Calculated properties

Calculations on Co3SiGe (space group Cm) with MACE-MPA-0 (machine-learned potential) yield a mixing enthalpy with respect to P-3m1 Co3Si2 and P-3m1 Co3Ge2 of 11.08 meV per atom.